First-principles data

Formula	Space group	Case	Functional	Remark	Result
Ag2LiInBr2Cl4	P1	-	DFT-PBEsol	-	static dielectric constant 9
Zn2Al2Se5	P-3m1	-	SevenNet-l3i5+D3(BJ) (machine-learned potential)	-	bulk modulus 38 GPa
Na3MnH6	R-3	-1.2% biaxial strain in the (11-20) plane	HSEsol	-	computed bandgap 2.3 eV
TiNbSi4	#22	-	HSE12s	-	volume per atom 14 Å3/atom
Cd3Hg3S2Se4	#156	-	DFT-PBEsol	without LO-TO splitting	highest optical phonon frequency at Γ 276 cm^-1
CuAu2Ag6Sn3	#12	-	PET-OMAD-S (machine-learned potential)	-	Hill-averaged shear modulus G_H 17.39 GPa; Hill Young's modulus E_H 49.30 GPa; frequency of the highest optical mode at Γ in the computed cell 160.9 cm^-1; Poisson's ratio (Voigt–Reuss–Hill average) 0.417; longitudinal sound speed in the polycrystalline material 3.289 km/s; polycrystalline shear wave velocity 1.238 km/s
MgZnO2	P-4m2	-	PET-OMat-S (machine-learned potential)	-	volume per atom 12 Å3/atom
ZnCd2STe2	#156	-	DFT (LDA)	without LO-TO splitting	highest optical phonon frequency at Γ 280 cm^-1